Computed values

| compound | space group | case | functional | remark | result |
|---|---|---|---|---|---|
| FeV2Ge(113) surface | #40 | - | DFT-r2SCAN | - | E_surf 2.19 J m-2 |
| CeSi2 | #141 | - | DFT-r2SCAN | the magnetic order is undecided | net magnetization 0.30 μB/atom |
| MnK3O3(11-1) surface | #14 | - | r²SCAN+U | - | E_surf 0.38 J m-2 |
| Al3Ti4 | #191 | - | DFT-r2SCAN | - | formation enthalpy -0.40 eV per atom |
| DySeF | #62 | start: r²SCAN | G₀W₀@r²SCAN | 4f levels left out | smallest direct energy gap from single-shot GW with r²SCAN orbitals and eigenvalues 5.17 eV; E_g,dir − E_g (G0W0 on r2SCAN) 0.40 eV |
| InMg2CuSe4(010) surface | #8 | - | DFT-r2SCAN | - | E_surf 0.45 J m-2 |
| InPrTe2 | #166 | - | r²SCAN+rVV10 | - | density ρ 5.97 g/cm3; energy above the convex hull of competing phases 48 meV per atom |
| SnSc5(310) surface | #63 | - | DFT-r2SCAN | - | E_vac − E_F 3.64 eV |
| HgCu2GeTeS3 | #8 | Co at the Cu position | the study of a defect (r²SCAN, against HSE06's band edges) | - | defect formation energy at mid-gap under the most favorable growth conditions 0.47 eV |
| SnTi2PbO6 | #99 | - | DFT-r2SCAN | - | bulk elastic modulus 74 GPa |
| hexagonal WSi2 | P6222 | - | the study of doping limits (r²SCAN, against HSE06's band edges) | - | n-type doping limit below the CBM 0.361 eV; VBM-referenced Fermi energy at the hole-doping limit -2.07 eV |
| luzonite-type Ga3InN4 | - | - | DFT-HSE06 | - | formation enthalpy -0.35 eV per atom |
| Fe4Zr3Si4 | #71 | - | DFT-r2SCAN | - | net magnetization 0.00 μB/atom |
| Zr5NbC6 | C2/m | interstitial S | DFT-r2SCAN | - | difference in total cell magnetic moment (with minus without one interstitial S atom) 0.00 μ_B |
| Pt2Te | #194 | - | r²SCAN+rVV10 | - | V/N 19.3 Å³ per atom |
| Mn2TbGe2 | #139 | - | DFT-r2SCAN | 4f moments left out | net magnetization 0.00 μB/atom |